DFT results

formula & symmetry & method & result \\
\hline
ordered K$_{2}$Te$_{0.75}$Se$_{0.25}$ & Pm$\bar{3}$m, cubic & PET-OMAD-S (machine-learned potential) & compression modulus 15 GPa \\
Ge5Si & I-4m2 & PBEsol & Debye temperature Θ$_{D}$ from the average sound velocity 382.2 K \\